* freestanding HfO<sub>2</sub> membrane with (001) faces and 6 cation layers, derived from the tetragonal P42/nmc polymorph, indexed on a 3.6 × 3.6 × 5.2 Å cell, with 2 × (O added as a peroxide) on each face per 25 Å² cell: r2SCAN+rVV10 (remark: not checked against measurements; only metastable; rough) triplet energy relative to the singlet 3.4 eV